DFT results

We ran HSE06 on Ru incorporated on the Zr sublattice in baddeleyite (ZrO2) (ground-state configuration in each charge state) (remark: the supercell may bias an open shell's anisotropy; not checked against measurements) and found that its P_min (q = -1, EF at VBM), lowest principal value of the elastic dipole tensor Pij (P > 0 for expansion) is -6.6 eV, its second-largest principal value of the elastic dipole tensor Pij at q = -1 with the Fermi level at the valence band edge (positive sign for expansion) is -2.6 eV and its highest principal component of the elastic dipole tensor, P_max (charge state -1, Fermi level at the valence band maximum, positive for expansion of the host) is 2.7 eV.
When tetragonal ZrO2 in P42/nmc with Y at 3.12% and Ga at 3.12% of the cation sites and O vacancies at 1.56% of the O sites for charge neutrality (cell and ions relaxed to zero stress, single Zr30YGaO63 SQS cell) is calculated with r²SCAN+rVV10, the effective coordination number around O is 3.3 and the mean interatomic distance from O to its bonded neighbors is 2.146 angstrom.